Simulation summary

We ran HSE06 ΔSCF on r2SCAN+rVV10 geometries on a Hf atom (in C3H11HfO6Ti; bonded to 4 O, and to 2 O of the surface) of the adsorbed product of the step Hf-O-H* + Ti(OMe)4 → Hf-O-Ti(OMe)3* + MeOH (earlier: HfCl4 binds at O-H and loses Cl as HCl, then H2O replaces the grafted group's Cl with OH, releasing HCl (three times)) on α-cristobalite SiO2(101) with 4.9 single silanols per nm² (coverage 0.61 per nm²) (remark: its lab check passed, but had no case like this; its calibration, in a metal, may not carry over; the product may have lower forms; less sure for a transition metal in a compound) and found that its core-level Hf 4f7/2 binding energy (from the vacuum level of the adsorbate-free surface, calibrated to one measured line) is 22.49 eV.
When a Pt interstitial (Pt_i) in rhombohedral perovskite LaAlO3 (atoms exchanged with reservoirs of the pure elements) is calculated with r2SCAN with HSE06 band edges (remark: a lower state may be missing; not checked against measurements), the formation energy with Fermi level in mid gap is 7.32 eV and the most stable charge with Fermi level in mid gap is 2 e.